When Cu₇P₁₂S₉Cl₇ (P6₃mc) is calculated with DFT (r2SCAN), the ab-plane hole mass is 4.2 m_e and the m*h,∥c is 2.3 m_e.
When KCuP₃O₉ (P1) is calculated with DFT (r2SCAN), the hole mass 20° off the c-axis is 22 m_e and the m*h (17° off [11̄1]) is 40 m_e.
We ran DFT (r2SCAN) on Ag₂SnF₈ (C2/m) and found that its m*h,∥c is 2.2 m_e and its mh* along b is 3.0 m_e.
We ran DFT (r2SCAN) on KTmSiS₄ (P2₁) and found that its mh* along b is 1.1 m_e, its m*h (10° off [101̄]) is 2.5 m_e and its m*h (8° off [101]) is 8.4 m_e.
When C₉H₁₄O₃ (P1̄) is calculated with r2SCAN+rVV10, the m*h (3° off [011]) is 21 m_e.
When Y2MgPdO6 (P21/c) is calculated with DFT (r2SCAN), the mh* along b is 2.3 m_e, the mh* (10° from a) is 2.4 m_e and the mh at 10° to the (001) plane normal is 3.3 m_e.
We ran DFT (r2SCAN) on Gd₄B₄O₁₁F₂ (C2/c) and found that its m*h,a is 2.5 m_e, its mh* along b is 8.2 m_e and its m*h,∥c is 38 m_e.
When Ba2CoF6 (Cmce) is calculated with r2SCAN+U, the m*h,∥c is 38 m_e.
When La(SeO3)F (P21/c) is calculated with DFT (r2SCAN), the mh at 4° to the (001) plane normal is 2.8 m_e, the mh* along b is 8.4 m_e and the mh* (4° from a) is 8.8 m_e.
We ran r2SCAN+rVV10 on Na₂MgI₂Br₂ (Cmmm) and found that its m*h,a is 0.43 m_e, its m*h,∥c is 2.4 m_e and its mh* along b is 42 m_e.
We ran DFT (r2SCAN) on NaScSi2O6 (C2/c) and found that its mh* along b is 1.8 m_e, its m*h (22° off [101̄]) is 1.9 m_e and its m*h (12° off [101]) is 5.6 m_e.
We ran DFT (r2SCAN) on Ca2LaNbO6 (P21/c) and found that its mh at 10° to the (001) plane normal is 2.0 m_e, its mh* along b is 6.5 m_e and its mh* (10° from a) is 8.3 m_e.
We ran r2SCAN+rVV10 on KTl₂PrI₆ (R3) and found that its ab-plane hole mass is 1.1 m_e and its m*h,∥c is 2.2 m_e.
When PdCrTaO₆ (P4₂nm) is calculated with r2SCAN+U, the ab-plane hole mass is 8.3 m_e and the m*h,∥c is 9.7 m_e.
We ran DFT (r2SCAN) on Rb₂Sn(IO₃)₆ (R3̄) and found that its ab-plane hole mass is 9.4 m_e and its m*h,∥c is 9.4 m_e.
We ran DFT (r2SCAN) on RbLiGeF6 (P312) and found that its ab-plane hole mass is 41 m_e and its m*h,∥c is 28 m_e.
When C18H12F4 (P-1) is calculated with r2SCAN+rVV10, the m*h (13° off [11̄0]) is 0.33 m_e, the hole mass 4° off the c-axis is 2.5 m_e and the m*h (21° off [111̄]) is 10 m_e.
When CaAg₄F₆ (P1) is calculated with DFT (r2SCAN), the m*h (12° off [101̄]) is 3.5 m_e, the m*h (27° off [101]) is 26 m_e and the mh* (5° from b*) is 45 m_e.
We ran DFT (r2SCAN) on Na₆TlF₁₂ (R3̄) and found that its ab-plane hole mass is 5.2 m_e and its m*h,∥c is 10 m_e.
We ran r2SCAN+rVV10 on Cu3I2Cl (Imm2) and found that its m*h,a is 0.54 m_e, its m*h,∥c is 1.2 m_e and its mh* along b is 2.9 m_e.
We ran DFT (r2SCAN) on Ca₂TiGeO₆ (P4/mmm) and found that its ab-plane hole mass is 2.0 m_e and its m*h,∥c is 1.4 m_e.
When Mn(C₃H₆O)₂(SCN)₂ (P1̄) is calculated with r2SCAN+rVV10, the m*h,a is 1.5 m_e.
We ran DFT (r2SCAN) on RaBe2H6 (C2/c) and found that its m*h (26° off [101]) is 0.84 m_e, its mh* along b is 2.1 m_e and its m*h (17° off [101̄]) is 4.1 m_e.
When RbAsClF3 (P-1) is calculated with DFT (r2SCAN), the effective hole mass along a direction 3 degrees from the crystallographic b axis is 5.0 m_e, the m*h (15° off [101̄]) is 13 m_e and the m*h (28° off [111]) is 22 m_e.